## gaseous dichlorobis(cyclopentadienyl)titanium (TiCp2Cl2), Cl atom (bonded to Ti; one of 2 alike), isolated-molecule calculation
r²SCAN ΔSCF on r²SCAN+rVV10 geometries results
core-level Cl 2p3/2 binding energy (from the vacuum level, calibrated to one measured line): 203.78 eV
core-level Cl 2p3/2 binding-energy shift (relative to Cl bonded to H in gaseous HCl): -3.61 eV
initial-state part of the Cl 2p3/2 shift (relative to Cl bonded to H in gaseous HCl): -1.71 eV
final-state (screening) part of the Cl 2p3/2 shift (relative to Cl bonded to H in gaseous HCl): -1.90 eV

## Si(100)-2×1 surface saturated with H–Si–Si–NH2 dimers, all oriented the same way within a row, Cl atom (in Cl2MoO; bonded to Mo; one of 2 alike) of reacted MoO2Cl2 (split into Cl2MoO (on N) and O (on Si)), 0.85 nm⁻² coverage
HSE06 ΔSCF on r²SCAN+rVV10 geometries results
remark: its lab check passed, but had no case like this; other products may be lower
core-level Cl 2p3/2 binding energy (from the vacuum level of the adsorbate-free surface, calibrated to one measured line): 201.52 eV

## aminated monoclinic HfO2(001), with 3.8 bridging NH2 and 3.8 bridging OH per nm², Cl atom (in Cl3Hf; bonded to Hf, and to Hf of the surface; accepting an H bond from N) of the adsorbed product of the step N-H* + HfCl4 → N-HfCl3* + HCl, coverage 0.95 per nm²
PBEsol ΔSCF on r²SCAN+rVV10 geometries results
remark: its lab check passed, but had no case like this; the surface is metastable, as it has a lower form; the product may have lower forms
core-level Cl 2p3/2 binding energy (from the vacuum level of the adsorbate-free surface, calibrated to one measured line): 203.14 eV

## β-Si3N4(0001) with 6.0 NH2 and 6.0 NH per nm², Cl atom (in Cl3H2NTa; bonded to Ta; one of 3 alike) of the adsorbed product of the step N-TaCl4* + NH3 → N-TaCl3(NH2)* + HCl (earlier: TaCl5 binds at N-H and loses Cl as HCl), coverage 0.67 per nm²
PBEsol ΔSCF on r²SCAN+rVV10 geometries results
remark: its lab check passed, but had no case like this; the product may have lower forms
core-level Cl 2p3/2 binding energy (from the vacuum level of the adsorbate-free surface, calibrated to one measured line): 202.51 eV

## bare Ir(111), Cl atom (in Cl2Si; bonded to Si, and to Ir of the surface) of reacted SiH2Cl2 (split into Cl2Si (on Ir) and 2 × H (on Ir)), coverage 0.98 per nm²
RPBE ΔSCF on r²SCAN+rVV10 geometries results
remark: its lab check passed, but had no case like this; other products may be lower
core-level Cl 2p3/2 binding energy (from the Fermi level, calibrated to one measured line): 198.85 eV

## Mo(110) surface with a 1/2 ML (2×1) oxygen overlayer in threefold sites, Cl atom (bonded to Al) of intact adsorbed AlCl3, 0.89 nm⁻² coverage
r²SCAN ΔSCF on r²SCAN+rVV10 geometries results
remark: its lab check passed, but had no case like this; at best metastable, as a reacted form is lower
core-level Cl 2p3/2 binding energy (from the Fermi level, calibrated to one measured line): 199.45 eV

## Ru(0001), with a quarter layer of O in hcp hollows (2×2), Cl atom (bonded to Si; one of 3 alike) of intact adsorbed SiCl4, coverage 0.99 per nm²
PBEsol ΔSCF on r²SCAN+rVV10 geometries results
remark: its lab check passed, but had no case like this; at best metastable, as a reacted form is lower
core-level Cl 2p3/2 binding energy (from the Fermi level, calibrated to one measured line): 200.27 eV

## clean (100) surface of MgO, Cl atom (bonded to Si, and to Mg of the surface; Cl-Si 2.13 Å, Cl-surface Mg 2.74 Å) of intact adsorbed Si2Cl6, 0.71 nm⁻² coverage
r²SCAN ΔSCF on r²SCAN+rVV10 geometries results
remark: its lab check passed, but had no case like this; a bond of the surface opens
core-level Cl 2p3/2 binding energy (from the vacuum level of the adsorbate-free surface, calibrated to one measured line): 204.05 eV

## clean (110) surface of RuAl, Cl atom (in Cl3MoO; bonded to Mo, and to Al and Ru of the surface) of reacted MoOCl4 (split into Cl3MoO (on Al and Ru) and Cl (on Al and Ru)), 1.00 nm⁻² coverage
r²SCAN ΔSCF on r²SCAN+rVV10 geometries results
remark: its lab check passed, but had no case like this; other products may be lower
core-level Cl 2p3/2 binding energy (from the Fermi level, calibrated to one measured line): 198.53 eV

## bare amorphous InGaZnO4, Cl atom (bonded to Al, and to Zn of the surface) of intact adsorbed AlMe2Cl, coverage 0.86 per nm²
r²SCAN ΔSCF on r²SCAN+rVV10 geometries results
remark: its lab check passed, but had no case like this; one small patch, and a learned potential made the glass; at best metastable, as a reacted form is lower
core-level Cl 2p3/2 binding energy (from the vacuum level of the adsorbate-free surface, calibrated to one measured line): 205.20 eV

## bare monoclinic ZrO2(-111), Cl atom (bonded to 2 Zr of the surface) of reacted SiHCl3 (split into Cl2HSi (on O and Zr) and Cl (on Zr)), coverage 0.75 per nm²
r²SCAN ΔSCF on r²SCAN+rVV10 geometries results
remark: its lab check passed, but had no case like this; other products may be lower
core-level Cl 2p3/2 binding energy (from the vacuum level of the adsorbate-free surface, calibrated to one measured line): 203.33 eV

## Ge(100)-p(2×2) (clean, buckled dimers), Cl atom (bonded to Ge of the surface) of reacted SiHCl3 (split into Cl2HSi (on Ge) and Cl (on Ge)), 0.78 nm⁻² coverage
r²SCAN ΔSCF on r²SCAN+rVV10 geometries results
remark: its lab check passed, but had no case like this; other products may be lower
core-level Cl 2p3/2 binding energy (from the vacuum level of the adsorbate-free surface, calibrated to one measured line): 203.14 eV

## SiO2(101) (α-cristobalite, single SiOH: 4.9 nm⁻²), Cl atom (in CH3Cl3MoO; bonded to Mo; accepting an H bond from O; one of 3 alike) of the adsorbed product of the step O-MoCl4* + MeOH → O-MoCl3(OMe)* + HCl (earlier: MoCl5 binds at O-H and loses Cl as HCl), 0.61 nm⁻² coverage
HSE06 ΔSCF on r²SCAN+rVV10 geometries results
remark: its lab check passed, but had no case like this; the product may have lower forms
core-level Cl 2p3/2 binding energy (from the vacuum level of the adsorbate-free surface, calibrated to one measured line): 204.53 eV

## clean (010) face of orthorhombic NiSi (Pnma, shortest axis b), Cl atom (bonded to Si of the surface) of reacted SiMe2Cl2 (split into C2H6ClSi (on Ni and Si) and Cl (on Si)), 0.89 nm⁻² coverage
RPBE ΔSCF on r²SCAN+rVV10 geometries results
remark: its lab check passed, but had no case like this; the thin slab distorts; the surface is metastable, as it has a lower form; other products may be lower
core-level Cl 2p3/2 binding energy (from the Fermi level, calibrated to one measured line): 198.78 eV

## clean CoSi2(111) with the surface stacking sequence Si/Co/Si, Cl atom (bonded to In) of intact adsorbed InCl3, 0.91 nm⁻² coverage
RPBE ΔSCF on r²SCAN+rVV10 geometries results
remark: its lab check passed, but had no case like this; at best metastable, as a reacted form is lower; a charge-transfer final state, so the main line may lie higher
core-level Cl 2p3/2 binding energy (from the Fermi level, calibrated to one measured line): 198.28 eV

## hydroxylated (0001) slab of wurtzite ZnO (bridging OH: 5.6 nm⁻²), Cl atom (in ClMoO2; bonded to Mo, and to Zn of the surface) of the adsorbed product of the step O-H* + MoO2Cl2 → O-MoO2Cl* + HCl, 0.92 nm⁻² coverage
PBEsol ΔSCF on r²SCAN+rVV10 geometries results
remark: its lab check passed, but had no case like this; the slab has an unscreened polarization field; the slab's own field lowers the top's lines by roughly 0.2 eV against the substrate's; the product may have lower forms
core-level Cl 2p3/2 binding energy (from the vacuum level of the adsorbate-free surface, calibrated to one measured line): 201.79 eV